DFT results

At the G0W0@r²SCAN level, tetragonal Cd4TeSe2S (space group No. 121) shows a computed E_g^G₀W₀ of 1.77 eV.
According to r2SCAN, the (0001) facet of rhombohedral Zr2ZnAl3 (space group No. 166) has a surface energy γ of 1.86 J/m^2.
According to r²SCAN+rVV10, the (210) surface of Cs2GeTe4 (space group Pnma) (remark: perhaps lowered by a distortion) has a surface energy γ of 0.35 J/m^2.
According to HSE06, triclinic Gd8Lu7IrO24 (space group No. 2) has a formation energy per atom of -3.37 eV per atom.